compound & symmetry & system & theory & remark & substitution energy E$_{sub}$ [eV] \\
\hline
HfB2 & P-3m1 & Sn substituting for Hf, 1 in 18 & PET-OMat-S (machine-learned potential) & - & 6.70 \\
pyrite-type GeN$_2$ & - & germanium-site carbon, 1 out of 16 & PET-OMAD-S (machine-learned potential) & - & 5.47 \\
RhTi$_2$ & I4/mmm & titanium-site potassium, 1 out of 18 & HSE06 & - & 6.58 \\
Hf3Zr3IrSb2 & P31m & Mo substituting for Zr, 1 in 9 & MS-PBEl & doubtful: it includes the strain energy of another functional's geometry & 1.94 \\
ordered MoS$_{0.5}$Se$_{0.5}$Te & - & selenium-site bismuth in a sheet, 1 out of 6 & HSE06 & doubtful: it includes the strain energy of another functional's geometry & 2.24 \\
Al$_2$BP$_2$As & P3m1 & phosphorus-site antimony (next to 1 B), 1 out of 18 & vdW-DF-C09 & doubtful: it includes the strain energy of another functional's geometry & 2.08 \\
cubic perovskite NbBaO$_3$ & - & barium-site calcium, 1 out of 8 & PET-OMat-S (machine-learned potential) & - & 0.62 \\
Hg4SeTe3 & Pmn21 & Cl substituting for Se, 1 in 4 & LDA & doubtful: it includes the strain energy of another functional's geometry & -0.19 \\
YB & R-3m & Cl substituting for B, 1 in 14 & r2SCAN+SOC & doubtful: it includes the strain energy of another functional's geometry & 0.64 \\
HgSbP & P3m1 & phosphorus-site sulfur, 1 out of 24 & PBEsol & - & -0.34 \\
ordered Ca$_2$AgIn$_{0.5}$Ga$_{0.5}$ & R-3m & gallium-site silicon, 1 out of 4 & HSE06 & - & -0.05 \\
ScCuGe & P31m & Si substituting for Ge (next to 3 Cu and 6 Sc), 1 in 9 & PBEsol & - & 0.00 \\
Ga$_2$FeRu$_4$Mn & P4/mmm & gallium-site silicon (site 1 of 2), 1 out of 8 & r2SCAN & - & -1.05 \\
SiGe & Cmc21 & Sb substituting for Ge (next to 3 Ge and 1 Si), 1 in 18 & OFR2 & doubtful: it includes the strain energy of another functional's geometry & 0.81 \\
Al$_3$Au$_8$ & R-3c & aluminum-site germanium (site 3 of 3), 1 out of 12 & vdW-DF-cx & doubtful: it includes the strain energy of another functional's geometry & 1.50 \\
ordered PbS$_{0.625}$Se$_{0.375}$ & Pm & sulfur-site chlorine (site 2 of 5), 1 out of 10 & r2SCAN+rVV10+SOC & doubtful: it includes the strain energy of another functional's geometry & -0.45 \\